DFT results

Task: estimate the DFT-r2SCAN result for LuCu$_2$Si$_2$ [I4/mmm, #139].
Answer: E$_{form}$ -0.57 eV/atom